## fluorinated monoclinic HfO2(001), with 7.6 bridging F per nm², Cl atom (bonded to Ti, and to Hf of the surface; one of 2 alike) of intact adsorbed TiCl4, coverage 0.95 per nm²
PBEsol ΔSCF on r²SCAN+rVV10 geometries results
remark: its lab check passed, but had no case like this; one of several forms of this termination; the surface is metastable, as it has a lower form
Cl 2p3/2 binding energy (referenced to the vacuum level of the adsorbate-free surface, calibrated to one measured line): 204.57 eV

## reaction 3 Al(C2H5)3(g) + 2 Ni(CO)4(g) → Ni2Al3(s) + 9 C2H4(g) + 8 CO(g) + 9/2 H2(g)
ωB97M(2) with measured sublimation enthalpies and rev-vdW-DF2's formation energy of the solid results
remark: the same calculation in ωB97M-V missed its lab check
reaction enthalpy at 298 K: 12.45 eV

## amorphous In-Ga-Zn oxide (In:Ga:Zn = 2:1:3), O atom (bonded to 2 In and 2 Zn; 3.80 Å from the defect) at an O vacancy (charge +2; the missing O was bonded to 3 In and 1 Zn; nearest metals In at 2.1 Å, In at 2.4 Å, In at 2.7 Å, Zn at 2.8 Å and Zn at 3.4 Å)
DFT-r2SCAN results
remark: not checked against measurements; a learned potential made the glass; includes a lasting rearrangement of the glass; without the cell's charged background, about 0.2 eV higher per unit of positive charge; with the core hole its sign may differ
initial-state O 1s core-level binding energy shift relative to the O average in the defect-free film: 0.19 eV
initial-state ΔBE(O 1s) vs. the same atom without the defect: -0.38 eV

## amorphous InGaZnO_x (In/Ga/Zn molar ratio 10/1/1), In atom (bonded to 5 O; 3.24 Å from the defect) at interstitial H (charge +1; as a hydroxyl; nearest metals In at 2.7 Å, In at 2.7 Å, In at 2.7 Å, In at 3.2 Å and In at 3.2 Å)
LAK on r²SCAN geometries results
remark: such values missed their lab check, which had only other elements; a learned potential made the glass; the structure isn't a minimum in HSE06
C_Q (e²qQ/h) of ¹¹⁵In: 248 MHz

## amorphous Si3N4 with 4.3 NH2 and 4.3 NH per nm², band of the torsion of NH2 bonded to Si (mixed with the wag of NH2 bonded to Si; one mode per cell) at the reacting site after the step N-H* + HfCl4 → N-HfCl3* + HCl, 1.2 nm² cell
DFT-PBEsol results
remark: not checked against measurements; one small patch, and a learned potential made the glass; the product may have lower forms; less sure, as it couples to atoms that were held; rough, from few k-points
sum of the two in-plane components of the infrared intensity per cell: 350 km/mol

## 3C-SiC [F-43m], B on C's site next to B on Si's site, 3C polytype, charge +1, C3v symmetry
DFT-r2SCAN results
remark: may depend on the cell's size and k-points
average B–C distance over 3 C neighbors of the defect B atom closest to C: 1.644 Å
average B–Si distance over 3 Si neighbors of the defect B atom closest to Si: 1.944 Å
net integrated spin magnetization: 1 μ_B

## clean monoclinic ZrO2(-111) slab, surface Zr atom (bonded to 6 O, and to N of the adsorbate; 0.9 Å below the adsorbate-free surface's top heavy atom; one of 2 alike) beside intact adsorbed Ti(NMe2)4, coverage 0.75 × 10¹⁴ cm⁻²
r²SCAN ΔSCF on r²SCAN+rVV10 geometries results
remark: its lab check passed, but had no case like this; its calibration, in a metal, may not carry over; less sure for a transition metal in a compound
Zr 3d5/2 binding energy (referenced to the vacuum level of the adsorbate-free surface, calibrated to one measured line): 186.42 eV

## cobalt disilicide (CoSi2) [Fm-3m], Re hopping between interstitial positions
optB86b-vdW on r²SCAN geometries results
remark: not checked against measurements
barrier to long-range 3D migration: 2.87 eV
dissolution energy of Re at the rate-limiting saddle point (reference: bulk rhenium): 3.51 eV

## gas-phase reaction Cr(CO)5(CNMe) → Cr(CO)4(CNMe) + CO, CNMe: methyl isocyanide
ωB97M-V//PBE0-D3(BJ) results
remark: this method missed its lab check
reaction free energy at 500 K and 1 bar: 75 kJ/mol
reaction free energy at 700 K and 1 bar: 40 kJ/mol

## V_O defect in a stack of a-Ta2O5 sandwiched between TiN(001) electrodes, with added O at an areal density of 5.2 nm⁻², in a-Ta2O5, 6.8 Å from the outermost atomic plane of the electrode at interface 2, coordinated by 2 Ta, 8.6×10¹³ cm⁻²
DFT-HSE06 results
remark: one site in one model
defect charge state in electronic equilibrium with the electrode: 2 e
Bader electron transfer from the defect to the electrode: 0.59
minimum Ta–Ta separation across the vacancy: 3.78 Å

## reaction 1/2 [NiCl2]2(g) → Ni(s) + Cl2(g)
r²SCAN+rVV10//rev-vdW-DF2 results
remark: this method missed its lab check, putting depositions too far uphill
reaction energy (electronic): 1.40 eV
reaction free energy at 200 °C with each gas at 1 bar: 1.28 eV
reaction free energy at 300 °C with each gas at 1 bar: 1.25 eV
reaction free energy at 400 °C with each gas at 1 bar: 1.23 eV

## magnesium oxide (MgO), (Na_Mg + H_i) complex, charge 0, atom: Na with 1 H at 1.79 Å and 6 O at 2.09 to 2.35 Å, part of the defect
HSE06 ΔSCF on r²SCAN geometries results
remark: such values missed their lab check, which had only other elements
ΔE_B(Na 1s) relative to Na_Mg (q = -1): 0.90 eV

## bare C54-phase TiSi2(001), surface Ti atom (bonded to H and 8 Si, and to C and Al of the adsorbate; level with the adsorbate-free surface's top heavy atom) beside reacted AlHMe2 (split into C2H6Al (on Si and Ti) and H (on Si and Ti)), coverage 0.64 × 10¹⁴ cm⁻²
r²SCAN+rVV10 results
remark: the thin slab distorts; the surface is metastable, as it has a lower form; other products may be lower
d(Ti–H): 2.19 Å
shortest Ti–Si bond: 2.53 Å
longest Ti-Si bond distance: 2.96 Å
Ti–C bond length to the adsorbate: 2.72 Å
Ti–Al bond length to the adsorbate: 2.97 Å

## cubic yttrium oxide [Ia-3], Cu_Y, charge -2, on the Y site with 6 O at 2.25 to 2.33 Å, atom: O with 1 Cu at 1.90 Å and 3 Y at 2.24 to 2.33 Å, 1.9 Å from the defect
r²SCAN ΔSCF results
remark: such values missed their lab check
ΔBE(O 1s) vs. defect-free bulk: -0.38 eV
initial-state term of ΔE_B(O 1s) (defective minus perfect crystal): -0.30 eV
final-state contribution to the O 1s core-level shift relative to the perfect crystal: -0.08 eV

## amorphous In-Ga-Zn oxide (In:Ga:Zn = 1:2:1), O atom (bonded to 1 In, 2 Ga and 1 Zn; 3.03 Å from the defect) at interstitial H (charge +1; as a hydroxyl; nearest metals Zn at 2.4 Å, Ga at 2.4 Å, In at 2.6 Å, In at 2.6 Å and In at 2.7 Å)
DFT-r2SCAN results
remark: such values missed their lab check; a learned potential made the glass
oxygen-17 quadrupolar coupling C_Q: -2.72 MHz
electric-field-gradient (EFG) asymmetry η: 0.89

## gaseous LaH(OiPr)2⁻, doublet, anion of: hydridodiisopropoxolanthanum
ωB97X-D3(BJ) results
zero-point energy: 5.398 eV

## β-Ga2O3 [C2/m], S on O's site next to Zn on Ga's site, charge +3, on the Ga site with 6 O at 1.94 to 2.08 Å and the O site with 4 Ga at 1.87 to 2.07 Å
DFT-r2SCAN results
remark: such values missed their lab check
O 1s binding energy shift relative to defect-free bulk in the initial-state approximation (single atom 3.7 Å from the defect centre): 0.86 eV
O 1s binding energy shift relative to defect-free bulk in the initial-state approximation (single atom 4.0 Å from the defect centre): 1.03 eV

## GaAl3P4 [P-43m], Ge on P's site, an ordered alloy
DFT-HSE06 results
d_NN(Ge–Al) at q = +1: 2.48 Å
Ge displacement from the ideal lattice site, charge state +1: 0.07 Å
d_NN(Ge–Ga) at q = 0: 2.41 Å
Ge displacement from the ideal lattice site, charge state 0: 0.10 Å

## rutile SnO2 [P42/mnm], Mn on Sn's site, charge +1, spin 2, about C2v symmetry, nucleus: O with 1 Mn at 1.92 Å and 2 Sn at 2.09 to 2.11 Å, 1.92 Å from the atom with the most spin, mean of 4 alike
DFT-HSE06 results
isotropic hyperfine interaction with the oxygen-17 nucleus: -1.16 MHz
electron–nuclear dipolar coupling constant T for ¹⁷O (A∥ = A_iso + 2T): -3.79 MHz
¹⁷O quadrupolar coupling constant C_Q: 6.26 MHz
EFG asymmetry (V_xx − V_yy)/V_zz: 0.46
local spin population from Voronoi analysis: 0.031 electrons
net p-electron spin within the atom's projector augmented-wave sphere: 0.016 electrons

## initial complex of SnH2Cl2 with BH3 on the gas-phase ligand-exchange pathway to SnH3Cl + BH2Cl, singlet state
ωB97M-V//ωB97X-D3(BJ) results
remark: not checked against measurements
H − H(separated reactants) at 298 K: -48.1 kJ/mol

## Al3As4In [P-43m], Cl_i, ordered alloy
r²SCAN with HSE06 band edges results
remark: a lower state may be missing
highest stable charge state: 1 e
minimum stable charge state: -1 e

## a-InZnO (In:Zn = 1:2), Zn atom (bonded to 4 O; 3.42 Å from the defect) (the higher in coupling of 2 such) at an O vacancy holding one H (charge -1; as H on metal; the missing O was bonded to 4 Zn; nearest metals Zn at 1.8 Å, Zn at 1.8 Å, Zn at 2.0 Å, Zn at 2.1 Å and Zn at 2.9 Å)
LAK on r²SCAN geometries results
remark: such values missed their lab check; a learned potential made the glass; it may ionize in a larger cell; metals trap two of the electrons, and in HSE06 such forms are almost never as stable as charge +1
electric quadrupole interaction constant C_Q(⁶⁷Zn): 19.1 MHz

## clean alpha-Al2O3 (1-102), ordered monolayer of the amine C12H27N (R-NH2 → RNH2*, R = dodecyl), surface density 4.11 molecules per nm², 1 in each cell
rev-vdW-DF2 results
remark: this kind of calculation missed its lab check; such changes were mostly too negative
ΔΦ (vacuum level shift, no band bending): -2.18 eV

## a-InZnO (In:Zn = 2:1), O atom (bonded to 4 In; 3.39 Å from the defect) at an O vacancy (charge +2; the missing O was bonded to 3 In and 1 Zn; nearest metals In at 2.0 Å, Zn at 2.4 Å, In at 2.5 Å, In at 2.6 Å and Zn at 3.2 Å)
DFT-r2SCAN results
remark: such values missed their lab check; a learned potential made the glass; the sign means little, as η is near 1
oxygen-17 quadrupolar coupling C_Q: 1.86 MHz
electric-field-gradient (EFG) asymmetry η: 0.93